First-principles data

MgVAs₂ [P6₃/mmc], Ag-on-Mg substitution (Ag_Mg), 1 of 8 replaced / SevenNet-l3i5 (machine-learned potential) / substitution energy: 0.86 eV
hcp Os(101̄1) surface, t_film = 12.5 Å / GGA-PBEsol / WF: 5.37 eV [measured: Os (P63/mmc): work function 5.93 eV (thermionic)]
zinc-blende GaBi / GGA-PBEsol / E_form: 0.05 eV atom⁻¹
InGaAlSb₃(100) surface [Imm2], t_film = 11.1 Å / PBEsol+D3 / CBM depth below vacuum: 4.00 eV
BaMgMnO₃ [C2], Li-on-Mg substitution (Li_Mg), 1 of 6 replaced / GGA-PBE / cell parameter a: 5.548 Å / unit-cell edge length b: 10.82 Å / c: 3.583 Å / mean dopant–neighbour distance over the 5 closest atoms: 2.163 Å / relative change in volume per atom: -1.127 %
MoReS2Te2 [Imm2], As substituting for Te (next to 2 Mo and 1 Re), 25% As / GGA-PBE / DOS near EF (about ±0.4 eV): 0.313 states/eV per atom
Ta₂NbVO₁₀ [Pm] / GGA-PBE / E_form: -2.64 eV atom⁻¹
Sc3InN4 [C2/m] / GGA-PBE / electron band mass: 0.37 mₑ
ZrSSe [P6₃mc] / GFN1-xTB (tight binding) (remark: doubtful: it relaxed to a cell whose proportions differ from the given one's by over 8%) / DOS near EF (about ±0.4 eV): 0.584 states/eV per atom
Mo4MnPtNi2 [P4/mmm] / BLYP / DOS near EF (about ±0.4 eV): 0.737 states/eV per atom
GaAlO₃ [R3m] / MACE-MPA-0 (machine-learned potential) / E_form: -2.55 eV atom⁻¹
C, sheet / non-SCC DFTB+LJ (tight binding) / calculated occupied-unoccupied gap: 0.000 eV
Sn₃PbI₈ [P3̄m1] / DFT-LDA (remark: doubtful: it includes the strain energy of another functional's geometry) / excess enthalpy over a mechanical mixture of P3̄m1 PbI₂ and P3̄m1 SnI₂: 0.287 meV/atom
CaCrF₄ [I4/mcm], Cl-on-F substitution (Cl_F), 1 of 16 replaced / GGA-PBEsol / calculated largest eigenvalue gap in the neighborhood of the Fermi level: 1.220 eV / calculated occupied-unoccupied gap: 1.220 eV
CdZnO2 [R3m], (11-20) surface, 8.4 Å film / GGA-PBEsol / VBM depth below vacuum: 5.72 eV
MoN [P6₃/mmc], Bi-on-Mo substitution (Bi_Mo) (site 2 of 2), 1 of 16 replaced / RPBE (remark: doubtful: it includes the strain energy of another functional's geometry) / substitution energy: 5.65 eV